DFT results

Q: What does GGA-PBEsol give for Rb2BaO2 (C2/m)?
A: The theoretical energy gap between occupied and unoccupied states is 0.071 eV.

Q: What does HSE give for the Cr_Sn defect in A15 V3Sn (substituted fraction x = 1/8)?
A: The ΔE_sub is 1.79 eV.

Q: What does HSE give for the Zn_Ni defect in TiNiAl5 (P4/mmm) (substituted fraction x = 1/4) (remark: doubtful)?
A: The ΔE_sub is 2.94 eV.

Task: estimate the LDA result for Cs2CuMnCl6 (I4/mmm).
Answer: maximum site-projected spin moment 4.309 μB

Q: What does r2SCAN+SOC give for the (110) surface of Fr2TlRhF6 (Fm-3m) (9.8 Å film)?
A: The valence band maximum below the vacuum level is 5.00 eV.

Q: What does HISS give for a slab cut parallel to the (11-20) plane of SrRh2Zn (ca. 11 Å thick, in the ordered crystal's own setting)?
A: The near-Fermi-level density of states (DOS, window half-width ≈ 0.2 eV) is 0.336 states/eV per atom.

Q: What does TM give for Mg4RhNi (P4/mmm) (remark: doubtful)?
A: The near-Fermi-level density of states (DOS, window half-width ≈ 0.2 eV) is 0.398 states/eV per atom.

Task: estimate the WC result for the Se_Mg defect in MgB4 (Pnma) (substituted fraction x = 1/8).
Answer: theoretical energy gap between occupied and unoccupied states 0.000 eV

Q: What does r²SCAN give for the Ti_Sc defect in Sc4MoAl3 (I4/mmm) (12.5% Ti-doped)?
A: The lattice parameter a is 4.722 Å, the lattice constant c is 13.39 Å, the avg. dopant–NN distance (14 neighbors) is 3.030 Å and the per-atom volume change ΔV/V0 is -2.224 %.

Task: estimate the PET-MAD-S 1.6 (machine-learned potential) result for the V_Hf^{×} defect (site 2 of 2) in Hf3ZrRu4 (Pmmm) (32-atom supercell, referenced to the pure elements).
Answer: E_f 3.92 eV

Q: What does r2SCAN+rVV10 give for Fe substituting for Co (site 2 of 2) in Co3Se4O10Cl2 (C2/m) (1 in 6)?
A: The net μ_spin per cell is 19 μB and the maximum site-projected spin moment is 3.541 μB.

Task: estimate the HSEsol result for a slab cut parallel to the (110) plane of Mg2Sc3Ni2 (slab thickness of about 11 Å, indexed in the ordered cell, Mg atoms nearest the surface replaced with Cd).
Answer: near-Fermi-level density of states (DOS, window half-width ≈ 0.2 eV) 0.600 states/eV per atom, spin polarization P close to the Fermi level 10.15 % and maximum site-projected spin moment 0.577 μB